{"formula": "P63mc AlN(10-10) on P63mc ZnO(10-10)", "experiment": "the interface of AlN with ZnO: valence band offset 0.4 eV (in size, film, ZnO grown by plasma-enhanced MBE, XPS), conduction band offset 3.29 eV (in size, XPS)", "xc": "r2SCAN+rVV10 with HSE06 band edges", "valence band offset ΔE_v (positive if lower in ZnO) [eV]": 0.128, "conduction band offset ΔE_c (positive if lower in ZnO) [eV]": 3.25}
{"formula": "calcium fluoride (111)/orthorhombic perovskite barium titanate (100) stack, coincidence cell 3", "xc": "r2SCAN+rVV10 with HSE06 band edges", "valence band offset ΔE_v (positive if lower in BaTiO3) [eV]": -2.10, "conduction band offset ΔE_c (positive if lower in BaTiO3) [eV]": 3.88}
{"formula": "lead sulfide (111)/gallium arsenide (111)A stack, coincidence cell 4", "xc": "r2SCAN+rVV10 with HSE06 band edges", "valence band offset ΔE_v (positive if lower in GaAs) [eV]": -0.230, "conduction band offset ΔE_c (positive if lower in GaAs) [eV]": -1.09}
{"formula": "tungsten trioxide (001)/calcium tungstate (001) stack", "xc": "r2SCAN+rVV10 with HSE06 band edges", "valence band offset ΔE_v (positive if lower in CaWO4) [eV]": -0.750, "conduction band offset ΔE_c (positive if lower in CaWO4) [eV]": -4.67}